DFT results

With r²SCAN, we obtain for tungsten-site zirconium in hexagonal WC (P-6m2) (on 1 of 18 sublattice sites) a cell parameter a of 2.929 Å, a lattice parameter c of 2.843 Å, a mean dopant–neighbour distance over the 6 closest atoms of 2.286 Å and a volumetric strain based on volume per atom of 1.377 %.
With vdW-DF2, we obtain for a neutral missing oxygen atom (site 3 of 3) in double perovskite IrLa2NaO6 (supercell size: 40 atoms) a total spin magnetic moment of the cell of 6 μB and a maximum site-projected spin moment of 0.957 μB.
With HSE, we obtain for zinc-site lithium in Al3ZnSc2 (Pmm2) (12.5% Li doping) a density of states N(E) averaged over approximately EF ± 0.4 eV of 0.383 states/eV per atom.
With HSE, we obtain for the (110) face of Ag4Sc (I4/m) (13.8 Å thick film) a calculated electronic band gap of 0.00 eV.
Calculations on the (101) face of AlAu8 (I4/mmm) (10.8 Å thick film) with HSEsol yield a calculated electronic band gap of 0.00 eV.
With r2SCAN+SOC, we obtain for the (001) surface of Lu2Pt (Pnma) (12.7 Å film) a density of states N(E) averaged over approximately EF ± 0.2 eV of 0.900 states/eV per atom.
With r2SCAN50, we obtain for gallium-site tin in GaZn2AgSe4 (Pm) (on 1 of 4 sublattice sites) (remark: doubtful) a calculated largest energy gap near the Fermi level of 2.270 eV.
Calculations on the (110) face of ZnAgY4 (P4/mmm) (7.5 Å thick film) with GGA-PBEsol yield a density of states N(E) averaged over approximately EF ± 0.2 eV of 1.227 states/eV per atom.
Calculations on the (100) face of TcSrO3 (C2/m) (18.2 Å thick film) with r²SCAN yield a surface energy per unit area of 0.52 J m⁻².
With DFT-LDA, we obtain for Cl substituting for O (next to 1 Ir and 1 W) in NbWIrO9 (P3) (1 in 27) a density of states N(E) averaged over approximately EF ± 0.4 eV of 0.334 states/eV per atom.
With MACE-MPA-0 (machine-learned potential), we obtain for a neutral Na vacancy (11-fold site) in Na4BaAs2 (R-3m) (28-atom cell, from the pure elements) an E_form of 0.68 eV.
Calculations on the (110) face of Au8Pd (I4/mmm) (18.2 Å thick film) with r²SCAN yield a density of states N(E) averaged over approximately EF ± 0.2 eV of 0.302 states/eV per atom.